{"compound": "hexagonal Au2In", "space_group": "#194", "method": "PET-OMAD-S (machine-learned potential)", "formation energy from the elements [eV per atom]": -0.10}
{"compound": "GeZr3O8", "space_group": "P-4m2", "method": "MACE-MPA-0 (machine-learned potential)", "formation energy from the elements [eV per atom]": -2.93}
{"compound": "tetragonal Sn3CGe2", "space_group": "#119", "method": "PET-OMat-S (machine-learned potential)", "formation energy from the elements [eV per atom]": 0.45}
{"compound": "trigonal Al4NbC4", "space_group": "#164", "method": "PBE", "formation energy from the elements [eV per atom]": -0.21}
{"compound": "Ni3Ag3Bi2", "space_group": "Pm", "method": "PBEsol", "formation energy from the elements [eV per atom]": 0.16}
{"compound": "tetragonal HfZr2SnO8", "space_group": "#115", "method": "PBE", "remark": "doubtful: it includes the strain energy of another functional's geometry", "formation energy from the elements [eV per atom]": -2.92}
{"compound": "monoclinic Ti2IrPdSi4", "space_group": "#6", "method": "PET-OMat-S (machine-learned potential)", "formation energy from the elements [eV per atom]": -0.53}
{"compound": "rhombohedral GeSb2SeTe3", "space_group": "#160", "method": "PBE", "remark": "doubtful: it includes the strain energy of another functional's geometry", "formation energy from the elements [eV per atom]": 0.00}
{"compound": "hexagonal HfMoN2", "space_group": "#187", "method": "optB88-vdW", "formation energy from the elements [eV per atom]": -1.10}
{"compound": "monoclinic Cd5Be3Te8", "space_group": "#8", "method": "PET-OMAD-S (machine-learned potential)", "formation energy from the elements [eV per atom]": -0.32}
{"compound": "trigonal LuYO3", "space_group": "#156", "method": "PBE", "formation energy from the elements [eV per atom]": -3.47}
{"compound": "orthorhombic CoNi3", "space_group": "#65", "method": "PBEsol", "formation energy from the elements [eV per atom]": 0.01}